Computed values

According to r2SCAN+rVV10, tetragonal CaSr4S5 (space group I4/mmm) has a mean phonon frequency (Sr) of 127 cm-1, a mean phonon frequency (Ca) of 161 cm-1 and a mean phonon frequency (S) of 205 cm-1.
According to DFT (r2SCAN), orthorhombic RhIn2S4 (space group Imma) (at T = 600 K) has a frequency below which heat is carried in 100 nm grains (50%) of 47 cm-1 and a frequency below which heat is carried in 100 nm grains (90%) of 149 cm-1.
At the HSE06 + SOC level, tetragonal AgTlI2 (space group I4/mcm) shows a undoped Seebeck coefficient (a, 900 K) of -493 μV/K and a undoped Seebeck coefficient (c, 900 K) of -300 μV/K.
At the r2SCAN + SOC level, mobile electrons in monoclinic VP2 (vanadium diphosphide) (space group C2/m) (remark: The undoped crystal's own electrons and holes change the coefficient by 10 μV/K or more up to 10²⁰ per cm³ at 300 K, up to 10²¹ at 600 K and up to 10²¹ at 900 K, and the second set's often at heavier doping and lower temperature too. Those values hang on the overlap, and on giving electrons and holes the same relaxation time. r2SCAN can close a real gap. HSE06 gives these bands no gap) shows a highest power factor over relaxation time (300 K) of 9.0 ×10¹⁰ W/(m K² s), a highest power factor over relaxation time (600 K) of 19 ×10¹⁰ W/(m K² s) and a highest power factor over relaxation time (900 K) of 16 ×10¹⁰ W/(m K² s).
According to hybrid DFT (HSE06), beta-hafnium oxide phosphate has an electronic permittivity of 3.02, a refractive index of 1.74, a birefringence of 0.110, a reflectance below the gap of 0.073 and an electronic polarisability of 16.3 Å³ per formula unit.
According to r2SCAN + SOC, mobile electrons in tetragonal V3NbO10 (space group P-4m2) has a highest power factor over relaxation time (300 K) of 14 ×10¹⁰ W/(m K² s), a highest power factor over relaxation time (600 K) of 25 ×10¹⁰ W/(m K² s) and a highest power factor over relaxation time (900 K) of 34 ×10¹⁰ W/(m K² s).
At the HSE06 + SOC level, Bi2Ge3Te6 (space group R-3m) shows a undoped Seebeck coefficient with scattering by density of states (300 K) of 225 μV/K, a undoped Seebeck coefficient with scattering by density of states (600 K) of -42 μV/K and a undoped Seebeck coefficient with scattering by density of states (900 K) of -91 μV/K.
According to r2SCAN + SOC, holes in scheelite-type YVO4 (space group I41/a) has a Seebeck coefficient at 300 K (doping 1e+18 per cm³) of 723 μV/K, a Seebeck coefficient at 300 K (doping 1e+19 per cm³) of 524 μV/K, a Seebeck coefficient at 300 K (doping 1e+20 per cm³) of 329 μV/K and a Seebeck coefficient at 300 K (doping 1e+21 per cm³) of 153 μV/K.
According to r2SCAN+rVV10, Bi2SeS2 (space group R-3m) has an energy above hull of 42 meV/atom, a cohesive energy of 3.20 eV/atom, a density of 6.86 g/cm³ and a formation energy with spin-orbit coupling of -0.284 eV/atom.
According to DFT (r2SCAN), tetragonal GaN (gallium nitride) (space group P42/mnm) (at T = 600 K) has a frequency below which heat is carried (50%) of 82 cm-1 and a frequency below which heat is carried (90%) of 209 cm-1.
According to r2SCAN+rVV10, orthorhombic NiTaTe5 (space group Cmcm) has a mean on site force constant (Ni) of 148 N/m, a mean on site force constant (Ta) of 230 N/m and a mean on site force constant (Te) of 106 N/m.
According to DFT (r2SCAN), orthorhombic GaScSr2O5 (at T = 300 K) has a lattice thermal conductivity of 3.1 W/(m K), an isotopically pure lattice thermal conductivity of 3.1 W/(m K), a lattice thermal conductivity in 100 nm grains of 2.4 W/(m K), a lattice thermal diffusivity of 1.3 mm²/s, an isochoric heat capacity of 2.37 MJ/(m³ K) and a heat capacity weighted anharmonic linewidth percent of frequency of 3.3.
At the hybrid DFT (HSE06) level, orthorhombic Ca3PN (space group Pnma) shows an electronic permittivity of 6.39, a refractive index of 2.53, a birefringence of 0.029, a reflectance below the gap of 0.187 and an electronic polarisability of 16.0 Å³ per formula unit.
At the r2SCAN+rVV10 level, orthorhombic C5H4O4 (space group Cmcm) shows a nearest neighbours (C–H) of 1.08 Å, a nearest neighbours (C–O) of 1.20 Å and a nearest neighbours (C–C) of 1.45 Å.
According to DFT (r2SCAN), Sr5W3O14 (space group Cc) has an electronic permittivity of 4.10, a refractive index of 2.02, a birefringence of 0.023, a reflectance below the gap of 0.115, an electronic polarisability of 38.3 Å³ per formula unit and a highest polar longitudinal frequency of 954 cm-1.
According to DFT (r2SCAN), orthorhombic ZnMgSe2 (space group Pmn21) has a refractive indices for light polarised (along a) of 2.295, a refractive indices for light polarised (along b) of 2.266 and a refractive indices for light polarised (along c) of 2.275.